{"formula": "cubic InSb (110)/rhombohedral NaHoS2 (10-14) junction", "xc": "r2SCAN+rVV10", "work of separation [J m⁻²]": 0.32, "minimum distance across the interface d_min [angstrom]": 2.73, "interfacial dipole shift [eV]": 0.39}